Simulation summary

compound & case & method & remark & mean bond distance of the stretching bonds [Å] \\
\hline
hydroxylated monoclinic HfO₂(1̄11) with terminal and bridging OH densities of 2.3 and 2.3 nm⁻² respectively & band of the Hf-O stretch of O bonded to Hf and Ta (mixed with the antisymmetric Hf-O stretch of O bonded to three Hf and Ta; one mode per cell) at the reacting site after the step O-H* + TaCl5 → O-TaCl4* + HCl, 1.3 nm² cell & rev-vdW-DF2 & the product may have lower forms & 2.120 \\
amorphous InGaZnO₄ surface model (OH coverage = 6.9 nm⁻²) & band of the Si-O stretch of O bonded to Ga and Si (mixed with the Ga-O stretch of O bonded to Ga and Si; one mode per cell) at the reacting site before the step O-H* + O-SiH3* → (O)2SiH2* + H2 (earlier: SiH3(NiPr2) binds at O-H and loses NiPr2 as HNiPr2), 1.2 nm² cell & DFT-PBEsol & one small patch, and a learned potential made the glass & 1.632 \\